DFT results

## GeSi4C (11-20) surface (P3m1), d_slab = 5.4 Å
DFT (r2SCAN) results
remark: doubtful: it includes the strain energy of another functional's geometry
surface energy: 0.91 J/m2

## LiBiI4 (110) surface (Imma), d_slab = 12.5 Å
SCAN results
remark: doubtful: it includes the strain energy of another functional's geometry
surface energy: 0.13 J/m2

## In2AlP2As (P3m1), (11-20) surface, 6.2 Å film
DFT (LDA) results
remark: doubtful: it includes the strain energy of another functional's geometry
surface energy: 0.80 J/m2

## AgCuSn (I4/mmm), (001) surface, 6.6 Å film
DFT (r2SCAN) results
remark: doubtful: it includes the strain energy of another functional's geometry
surface energy: 0.74 J/m2

## ordered In0.5Ga0.5P0.5As0.5 (11-20) surface (P3m1), d_slab = 6.2 Å
PET-OMAD-S (machine-learned potential) results
surface energy: 0.62 J/m2

## VMoN2 (P-3m1), (10-10) surface, 9.6 Å film
DFT (PBEsol) results
surface energy: 2.36 J/m2

## BaNi2P2 (100) surface (I4/mmm), d_slab = 4.0 Å
DFT (LDA) results
remark: doubtful: it includes the strain energy of another functional's geometry
surface energy: 0.96 J/m2

## Al3P2As (11-20) surface (P3m1), d_slab = 7.8 Å
DFT (PBEsol) results
surface energy: 0.90 J/m2

## wurtzite magnesium telluride (10-10) surface (P63mc), d_slab = 12.0 Å
PW91 results
remark: doubtful: it includes the strain energy of another functional's geometry
surface energy: 0.29 J/m2

## Al2Cu (0001) surface (P-3m1), d_slab = 6.2 Å
EAM (force field) results
surface energy: 1.01 J/m2

## B20 nickel monosilicide (001) surface, d_slab = 6.8 Å
DFT (PBEsol) results
remark: doubtful: it includes the strain energy of another functional's geometry
surface energy: 1.36 J/m2

## TiS (P-6m2), (11-20) surface, 6.4 Å film
MACE-MPA-0 (machine-learned potential) results
surface energy: 1.37 J/m2

## wilkmanite (trinickel tetraselenide) (C2/m), (110) facet, d_slab = 3.5 Å
MACE-MPA-0 (machine-learned potential) results
surface energy: 0.45 J/m2

## TlBiTe2 (R-3m), (11-20) surface, 4.5 Å film
DFT (PBE) results
remark: doubtful: it includes the strain energy of another functional's geometry
surface energy: 0.18 J/m2

## cubic dilithium sulfide (111) surface, d_slab = 16.5 Å
PW91 results
remark: doubtful: it includes the strain energy of another functional's geometry
surface energy: 0.34 J/m2

## Cs2TeI6 (Fm-3m), (111) surface, 6.7 Å film
DFT (PBEsol) results
surface energy: 0.06 J/m2

## ilmenite sodium metaantimonate (11-20) surface (R-3), d_slab = 8.0 Å
DFT (LDA) results
remark: doubtful: it includes the strain energy of another functional's geometry
surface energy: 1.36 J/m2

## Au4Ag (10-11) surface (R-3m), d_slab = 5.0 Å
PET-OMat-S (machine-learned potential) results
surface energy: 0.79 J/m2

## NaYS2 (sodium yttrium sulfide) (R-3m), (11-20) facet, d_slab = 3.9 Å
DFT (r2SCAN) results
surface energy: 0.77 J/m2

## ZrPtGe2 (100) surface (Pmn21), d_slab = 8.2 Å
DFT (PBE) results
surface energy: 1.14 J/m2

## B2 rubidium chloride (110) surface, d_slab = 8.2 Å
PBE+D3(BJ) results
remark: doubtful: it includes the strain energy of another functional's geometry
surface energy: 0.30 J/m2

## BiSbSTe2 (010) surface (C2/m), d_slab = 4.2 Å
PET-OMAD-S+D3(BJ) (machine-learned potential) results
surface energy: 0.49 J/m2

## Ge2Sc2SeTe4 (010) surface (Cm), d_slab = 8.6 Å
WC results
remark: doubtful: it includes the strain energy of another functional's geometry
surface energy: 0.32 J/m2

## RuCoSi4 (110) surface (C2/m), d_slab = 10.7 Å
DFT (r2SCAN) results
remark: doubtful: it includes the strain energy of another functional's geometry
surface energy: 1.92 J/m2